Simulation summary

Task: estimate the PBE result for the (110) surface of rock-salt KCl in Fm-3m (6.8 Å film).
Answer: electron affinity 1.6 eV
In experiments on KCl (Fm-3m), the electron affinity is 0.38 eV (single crystal, additively coloured crystal with K colloids, 300-450 C, assuming metal work function 2.2 eV, electronic conductivity temperature dependence).

Task: estimate the SevenNet-0 (machine-learned potential) result for neutral Ta on the Nb site (Ta_Nb) in trigonal TaNb₂C₃ in P3̄m1, #164 (24-atom host supercell, chemical potentials taken from the elemental phases).
Answer: formation energy -0.3 eV